{"compound": "hexagonal boron nitride", "space_group": "P63/mmc", "system": "interstitial Fe diffusion, charge state 0, unpaired electrons: 2", "method": "HSE06", "migration barrier in the (0 0 1) plane [eV]": 0.77}
{"compound": "bixbyite scandia", "space_group": "Ia-3", "system": "interstitial Al diffusion, charge state +3", "method": "r2SCAN", "three-dimensional migration energy [eV]": 1.65}
{"compound": "ZnTe", "space_group": "F-43m", "system": "Sc migration by the vacancy mechanism, zinc-blende, on Zn's site, paired with a vacancy of Zn, charge -1", "method": "r2SCAN", "three-dimensional migration energy [eV]": 1.35, "energy of the highest-lying transition state in which the impurity atom moves [eV]": 0.82}
{"compound": "ruthenium metal", "system": "vacancy-mediated Mo diffusion on the Ru sublattice", "method": "r2SCAN", "three-dimensional migration energy [eV]": 2.37, "energy of the highest-lying transition state in which the impurity atom moves [eV]": 1.58, "diffusion activation energy Q [eV]": 5.20, "energy required to form a vacancy [eV]": 2.89, "E_b(sol–vac) (attraction positive) [eV]": 0.05}
{"compound": "polar orthorhombic hafnia", "system": "vacancy-mediated Sr diffusion on the Hf sublattice, charge state -6", "method": "HSE06", "remark": "this method missed its lab check", "activation energy for migration along [0 0 1] [eV]": 2.85}
{"compound": "rhodium metal", "system": "vacancy-mediated Co diffusion on the Rh sublattice", "method": "r2SCAN", "three-dimensional migration energy [eV]": 1.57, "energy of the highest-lying transition state in which the impurity atom moves [eV]": 1.07, "diffusion activation energy Q [eV]": 3.43, "energy required to form a vacancy [eV]": 1.81, "E_b(sol–vac) (attraction positive) [eV]": -0.06}
{"compound": "CdTe", "space_group": "F-43m", "system": "Al migration by the vacancy mechanism, zinc-blende, on Cd's site, paired with a vacancy of Cd, charge -1", "method": "r2SCAN", "three-dimensional migration energy [eV]": 1.70, "energy of the highest-lying transition state in which the impurity atom moves [eV]": 1.70}
{"compound": "diamond-cubic carbon", "system": "interstitial Ge diffusion, charge state +2", "method": "RPA+ on HSE06's orbitals", "three-dimensional diffusion barrier [eV]": 4.98}
{"compound": "Zn3MoN4", "space_group": "Pmn21", "system": "Zn migration by the vacancy mechanism, charge: 2, path: the easiest", "method": "HSE06 on a learned potential's paths", "E_mig [eV]": 1.25}
{"compound": "hexagonal BaGe3", "space_group": "P63/mmc", "system": "migration of the Ge vacancy, path: the easiest", "method": "r²SCAN on a learned potential's paths", "E_mig [eV]": 0.21}
{"compound": "Gd2O3", "space_group": "Ia-3", "system": "O migration by the vacancy mechanism, charge: -2, path: the easiest", "method": "r²SCAN on a learned potential's paths", "E_mig [eV]": 0.94}
{"compound": "Ag3(NO3)2(N3)", "space_group": "Cmc21", "system": "Ag migration by the vacancy mechanism, charge: 1, path: the easiest", "method": "r²SCAN on a learned potential's paths", "E_mig [eV]": 0.35}
{"compound": "ZrSiO4", "space_group": "I41/amd", "system": "K migration by the interstitial mechanism, zircon-type, charge +1", "method": "HSE06", "migration barrier E_m in the [0 0 1] direction [eV]": 0.03}
{"compound": "orthorhombic nickel monosilicide", "space_group": "Pnma", "system": "vacancy-mediated Zr diffusion on the Ni sublattice", "method": "r2SCAN", "migration barrier E_m in the [0 1 0] direction [eV]": 2.25, "energy of the highest-lying transition state in which the impurity atom moves [eV]": 0.73, "activation barrier for 3D migration (upper bound) [eV]": 3.00}
{"compound": "Hf3ZrO8", "space_group": "P1", "system": "O migration by the vacancy mechanism, charge: -2, path: the easiest", "method": "r²SCAN on a learned potential's paths", "E_mig [eV]": 0.65}
{"compound": "magnesia", "system": "vacancy-mediated F diffusion on the O sublattice, charge state +1", "method": "r2SCAN", "remark": "At the highest saddle the closed shell isn't the lowest electronic state; this method missed its lab check", "three-dimensional diffusion barrier [eV]": 4.31}